1. Ag2Au3Zn6 [Cmmm, #65]: r2SCAN interband ε2 (3 eV) 9.3, interband ε2 (5 eV) 3.5